Computed values

- monoclinic Al-Mo compound Al8Mo3 [C2/m], 0.2 at.% excess Al, monoclinic angle β = 101°: r²SCAN + transition-state theory with r²SCAN vibrations (remark: this method missed its lab check on diffusion in compounds; a lower path may exist; uses lower magnetic states in which it wasn't relaxed) local Arrhenius slope −kB ∂ln D/∂(1/T) at 300 °C for net-transport, non-tracer D of whole formula units along a 4.85 eV, log10[Df.u. (cm² s⁻¹)] for net mass transport, not tracer diffusion, at 100 °C, ∥ a -67.0, log10[Df.u. (cm² s⁻¹)] for net mass transport, not tracer diffusion, at 300 °C, ∥ a -44.1, log10[Df.u. (cm² s⁻¹)] for net mass transport, not tracer diffusion, at 400 °C, ∥ a -37.8, D0 for net transport of whole formula units (not tracer), ∥ a 0.04 cm²/s, activation volume for net-transport (non-tracer) diffusion of whole formula units along the a axis 0.97 atomic volumes
- orthorhombic Hf-Al compound HfAl [Cmcm], Al-rich by 0.2 at.%: RPBE + transition-state theory with r²SCAN vibrations (remark: the same calculation in r2SCAN missed its lab check on diffusion in compounds; a lower path may exist) Ea(Df.u., ∥ c, 300 °C) for net transport of whole formula units, non-tracer 3.62 eV, base-10 logarithm of the formula-unit diffusion coefficient for net, non-tracer transport parallel to c, in cm²/s, at 100 °C -51.1, base-10 logarithm of the formula-unit diffusion coefficient for net, non-tracer transport parallel to c, in cm²/s, at 300 °C -34.3, base-10 logarithm of the formula-unit diffusion coefficient for net, non-tracer transport parallel to c, in cm²/s, at 400 °C -29.6
- Cu2Al3 [P-3m1], stoichiometric crystal: r²SCAN + transition-state theory with r²SCAN vibrations (remark: this method missed its lab check on diffusion in compounds; a lower path may exist) Ea(Df.u., ∥ c, 300 °C) for net transport of whole formula units, non-tracer 1.52 eV, base-10 logarithm of the formula-unit diffusion coefficient for net, non-tracer transport parallel to c, in cm²/s, at 100 °C -21.9, base-10 logarithm of the formula-unit diffusion coefficient for net, non-tracer transport parallel to c, in cm²/s, at 300 °C -14.7, base-10 logarithm of the formula-unit diffusion coefficient for net, non-tracer transport parallel to c, in cm²/s, at 400 °C -12.7, pre-exponential factor of the net-transport (non-tracer) diffusion coefficient of whole formula units along the c axis 0.04 cm²/s, c-axis activation volume for net diffusive transport of whole formula units (not tracer diffusion) 1.11 atomic volumes
- cubic nickel silicide (NiSi2) [Fm-3m], stoichiometric composition: PBEsol + transition-state theory with r²SCAN vibrations (remark: the same calculation in r2SCAN missed its lab check on diffusion in compounds; which defect holds an off-stoichiometry is unsure; leaves out a mechanism that could be faster) Ea of the formula-unit net-transport diffusivity (not tracer) at 300 °C 2.99 eV, common logarithm of the net-transport formula-unit diffusivity (not a tracer diffusivity) in cm²/s at 100 °C -38.6, common logarithm of the net-transport formula-unit diffusivity (not a tracer diffusivity) in cm²/s at 300 °C -24.6, common logarithm of the net-transport formula-unit diffusivity (not a tracer diffusivity) in cm²/s at 400 °C -20.7
- RhSi [Pnma], 0.2 at.% excess Rh: r²SCAN + transition-state theory with r²SCAN vibrations (remark: this method missed its lab check on diffusion in compounds; a lower path may exist) Ea of the formula-unit net-transport diffusivity (not tracer) at 300 °C, ∥ b 1.43 eV, base-10 logarithm of the formula-unit diffusion coefficient for net, non-tracer transport along [010], in cm²/s, at 100 °C -23.7, base-10 logarithm of the formula-unit diffusion coefficient for net, non-tracer transport along [010], in cm²/s, at 300 °C -17.0, base-10 logarithm of the formula-unit diffusion coefficient for net, non-tracer transport along [010], in cm²/s, at 400 °C -15.1, Arrhenius prefactor for net mass transport of formula units along [010], non-tracer diffusivity 4e-05 cm²/s, b-axis activation volume for net diffusive transport of whole formula units (not tracer diffusion) 0.70 atomic volumes
- orthorhombic Zr-Al compound ZrAl [Cmcm], stoichiometric composition: r²SCAN + transition-state theory with r²SCAN vibrations (remark: this method missed its lab check on diffusion in compounds; a lower path may exist) Ea of the formula-unit net-transport diffusivity (not tracer) at 300 °C, ∥ b 4.90 eV, base-10 logarithm of the formula-unit diffusion coefficient for net, non-tracer transport along [010], in cm²/s, at 100 °C -66.0, base-10 logarithm of the formula-unit diffusion coefficient for net, non-tracer transport along [010], in cm²/s, at 300 °C -42.9, base-10 logarithm of the formula-unit diffusion coefficient for net, non-tracer transport along [010], in cm²/s, at 400 °C -36.5, Arrhenius prefactor for net mass transport of formula units along [010], non-tracer diffusivity 2 cm²/s, b-axis activation volume for net diffusive transport of whole formula units (not tracer diffusion) 0.13 atomic volumes
- trigonal Ni-Al compound Ni2Al3 [P-3m1], stoichiometric composition: PBEsol + transition-state theory with r²SCAN vibrations (remark: the same calculation in r2SCAN missed its lab check on diffusion in compounds; leaves out a mechanism that could be faster; a lower path may exist) Ea(Df.u., ⊥ c, 300 °C) for net transport of whole formula units, non-tracer 3.21 eV, log10 D of whole formula units (D in cm²/s, net transport, not tracer) at 100 °C, perpendicular to the c axis -44.9, log10 D of whole formula units (D in cm²/s, net transport, not tracer) at 300 °C, perpendicular to the c axis -29.7, log10 D of whole formula units (D in cm²/s, net transport, not tracer) at 400 °C, perpendicular to the c axis -25.5
- cubic Pt-Al compound PtAl2 [Fm-3m], Al-rich by 0.2 at.%: r²SCAN + transition-state theory with r²SCAN vibrations (remark: this method missed its lab check on diffusion in compounds; a lower path may exist) Ea of the formula-unit net-transport diffusivity (not tracer) at 300 °C 3.90 eV, common logarithm of the net-transport formula-unit diffusivity (not a tracer diffusivity) in cm²/s at 100 °C -49.1, common logarithm of the net-transport formula-unit diffusivity (not a tracer diffusivity) in cm²/s at 300 °C -33.8, common logarithm of the net-transport formula-unit diffusivity (not a tracer diffusivity) in cm²/s at 400 °C -28.5, pre-exponential term in the Arrhenius fit of the net-transport diffusivity of entire formula units (not a tracer diffusivity) 3 cm²/s, ΔV* for diffusion of whole formula units (net transport, not tracer) -0.51 atomic volumes
- cubic Mo-Al compound Mo3Al [Pm-3n], stoichiometric composition: r²SCAN + transition-state theory with r²SCAN vibrations (remark: this method missed its lab check on diffusion in compounds; a lower path may exist) Ea of the formula-unit net-transport diffusivity (not tracer) at 300 °C 7.21 eV, common logarithm of the net-transport formula-unit diffusivity (not a tracer diffusivity) in cm²/s at 100 °C -94.0, common logarithm of the net-transport formula-unit diffusivity (not a tracer diffusivity) in cm²/s at 300 °C -60.1, common logarithm of the net-transport formula-unit diffusivity (not a tracer diffusivity) in cm²/s at 400 °C -50.7, pre-exponential term in the Arrhenius fit of the net-transport diffusivity of entire formula units (not a tracer diffusivity) 2000 cm²/s, ΔV* for diffusion of whole formula units (net transport, not tracer) 0.93 atomic volumes
- cubic cobalt silicide (CoSi2) [Fm-3m], stoichiometric composition: r²SCAN + transition-state theory with r²SCAN vibrations (remark: this method missed its lab check on diffusion in compounds; a lower path may exist) Ea of the formula-unit net-transport diffusivity (not tracer) at 300 °C 3.83 eV, ΔV* for diffusion of whole formula units (net transport, not tracer) 0.44 atomic volumes
- tetragonal hafnium silicide (Hf2Si) [I4/mcm], Si-rich by 0.2 at.%: PBEsol + transition-state theory with r²SCAN vibrations (remark: the same calculation in r2SCAN missed its lab check on diffusion in compounds; a lower path may exist) Ea(Df.u., ∥ c, 300 °C) for net transport of whole formula units, non-tracer 4.29 eV, base-10 logarithm of the formula-unit diffusion coefficient for net, non-tracer transport parallel to c, in cm²/s, at 100 °C -61.9, base-10 logarithm of the formula-unit diffusion coefficient for net, non-tracer transport parallel to c, in cm²/s, at 300 °C -41.7, base-10 logarithm of the formula-unit diffusion coefficient for net, non-tracer transport parallel to c, in cm²/s, at 400 °C -36.1
- orthorhombic titanium silicide (TiSi2) [Cmcm], Ti-rich by 0.2 at.%: PBEsol + transition-state theory with r²SCAN vibrations (remark: the same calculation in r2SCAN missed its lab check on diffusion in compounds; leaves out a mechanism that could be faster; a lower path may exist) local Arrhenius slope −kB ∂ln D/∂(1/T) at 300 °C for net-transport, non-tracer D of whole formula units along a 5.13 eV, log10[Df.u. (cm² s⁻¹)] for net mass transport, not tracer diffusion, at 100 °C, ∥ a -66.7, log10[Df.u. (cm² s⁻¹)] for net mass transport, not tracer diffusion, at 300 °C, ∥ a -42.5, log10[Df.u. (cm² s⁻¹)] for net mass transport, not tracer diffusion, at 400 °C, ∥ a -35.8
- orthorhombic ruthenium silicide (Ru2Si) [Pnma], stoichiometric composition: RPBE + transition-state theory with r²SCAN vibrations (remark: the same calculation in r2SCAN missed its lab check on diffusion in compounds; a lower path may exist) Ea(Df.u., ∥ c, 300 °C) for net transport of whole formula units, non-tracer 3.54 eV, base-10 logarithm of the formula-unit diffusion coefficient for net, non-tracer transport parallel to c, in cm²/s, at 100 °C -47.4, base-10 logarithm of the formula-unit diffusion coefficient for net, non-tracer transport parallel to c, in cm²/s, at 300 °C -30.7, base-10 logarithm of the formula-unit diffusion coefficient for net, non-tracer transport parallel to c, in cm²/s, at 400 °C -26.1
- HfSi2 [Cmcm], stoichiometric crystal: RPBE + transition-state theory with r²SCAN vibrations (remark: the same calculation in r2SCAN missed its lab check on diffusion in compounds; a lower path may exist) Ea(Df.u., ∥ c, 300 °C) for net transport of whole formula units, non-tracer 3.47 eV, base-10 logarithm of the formula-unit diffusion coefficient for net, non-tracer transport parallel to c, in cm²/s, at 100 °C -47.2, base-10 logarithm of the formula-unit diffusion coefficient for net, non-tracer transport parallel to c, in cm²/s, at 300 °C -30.9, base-10 logarithm of the formula-unit diffusion coefficient for net, non-tracer transport parallel to c, in cm²/s, at 400 °C -26.4
- Ni2Si [Pnma], 0.2 at.% excess Si: PBEsol + transition-state theory with r²SCAN vibrations (remark: the same calculation in r2SCAN missed its lab check on diffusion in compounds; a lower path may exist) Ea of the formula-unit net-transport diffusivity (not tracer) at 300 °C, ∥ b 1.26 eV, base-10 logarithm of the formula-unit diffusion coefficient for net, non-tracer transport along [010], in cm²/s, at 100 °C -22.5, base-10 logarithm of the formula-unit diffusion coefficient for net, non-tracer transport along [010], in cm²/s, at 300 °C -16.3, base-10 logarithm of the formula-unit diffusion coefficient for net, non-tracer transport along [010], in cm²/s, at 400 °C -14.6
- orthorhombic rhodium silicide (Rh2Si) [Pnma], Si-rich by 0.2 at.%: PBEsol + transition-state theory with r²SCAN vibrations (remark: the same calculation in r2SCAN missed its lab check on diffusion in compounds; a lower path may exist) Ea of the formula-unit net-transport diffusivity (not tracer) at 300 °C, ∥ b 1.49 eV, base-10 logarithm of the formula-unit diffusion coefficient for net, non-tracer transport along [010], in cm²/s, at 100 °C -26.6, base-10 logarithm of the formula-unit diffusion coefficient for net, non-tracer transport along [010], in cm²/s, at 300 °C -19.3, base-10 logarithm of the formula-unit diffusion coefficient for net, non-tracer transport along [010], in cm²/s, at 400 °C -17.4